First-principles data

According to r2SCAN+D3(BJ)-ATM, AgTaO3 [C2/m, #12] has a lowest zone-centre optic mode frequency (negative when imaginary) of 34.21 cm⁻¹, an orientationally averaged electronic relative permittivity εr,∞ of 4.748 and a mean long-wavelength refractive index of 2.179. At the DFT (PBEsol) level, Mg5ZnO6 [P-6m2, #187] (under biaxial strain of -1% in the (11-20) plane) shows a lowest zone-centre optic mode frequency (negative when imaginary) of 117.5 cm⁻¹, an average lattice thermal conductivity at 300 K of 29.76 W/m-K, a phonon thermal conductivity κph in the plane normal to c at 300 K of 29.36 W/m-K, a c-axis component of the lattice thermal conductivity tensor at 300 K of 30.56 W/m-K and a directionally averaged lattice thermal conductivity at 300 K without isotope scattering of 31.01 W/m-K. At the r2SCAN meta-GGA level, Zr4W [I4/m, #87] (cell parameters taken from Ti4W) shows a lowest zone-centre optic mode frequency (negative when imaginary) of 131.7 cm⁻¹. According to rev-vdW-DF2, 2H-TaSe2 [P63/mmc] (+2.25% shear strain between [1-100] and [0001]) has a lowest zone-centre optic mode frequency (negative when imaginary) of 15.09 cm⁻¹.